DFT results

[HSE06] wurtzite SiGe (P63mc): frequency of the highest optical mode at Γ in the computed cell = 419.8 cm⁻¹
[r2SCAN] Tl5P3S3 (Pmm2): frequency of the highest optical mode at Γ in the computed cell = 319.1 cm⁻¹
[r2SCAN] BeCuAgSnTe4 (I-4): frequency of the highest optical mode at Γ in the computed cell = 423.6 cm⁻¹, excess enthalpy over a mechanical mixture of I-4 BeCu2SnTe4 and I-4 BeAg2SnTe4 = 3.564 meV/atom
[r2SCAN] GdRbS2 (gadolinium rubidium sulfide) (R-3m): frequency of the highest optical mode at Γ in the computed cell = 266.5 cm⁻¹, largest single-site spin moment (m_max) = 7.003 μ_B
[HSE06] TaNbCo2Ge2 (P-4m2): frequency of the highest optical mode at Γ in the computed cell = 320.9 cm⁻¹
[PBEsol] Rb3ClIBr (Imm2): frequency of the highest optical mode at Γ in the computed cell = 118.5 cm⁻¹, excess enthalpy over a mechanical mixture of Immm Rb3ClBr2 and Immm Rb3ClI2 = 5.105 meV/atom
[HSE06+D3] InBrCl2 (P1): frequency of the highest optical mode at Γ in the computed cell = 276.3 cm⁻¹, excess enthalpy over a mechanical mixture of C2/m InCl3 and C2/m InBr3 = 2.681 meV/atom
[r2SCAN] BaCaZnAs2 (barium calcium zinc arsenide) (Cmc21): frequency of the highest optical mode at Γ in the computed cell = 248.7 cm⁻¹
[r²SCAN+D3(BJ)-ATM] Ta2SbAsO10 (P-4): frequency of the highest optical mode at Γ in the computed cell = 947.9 cm⁻¹, excess enthalpy over a mechanical mixture of P4/n TaAsO5 and P4/n TaSbO5 = 19.47 meV/atom
[r2SCAN] ZrTaO4F (P2221): frequency of the highest optical mode at Γ in the computed cell = 918.1 cm⁻¹
[PET-MAD-S 1.6 (machine-learned potential)] Ti-Cd compound Ti4Cd (Fmmm): frequency of the highest optical mode at Γ in the computed cell = 248.2 cm⁻¹
[SevenNet-l3i5 (machine-learned potential)] In-Ru-Ir-Sn compound InRuIrSn (Imm2): frequency of the highest optical mode at Γ in the computed cell = 175.4 cm⁻¹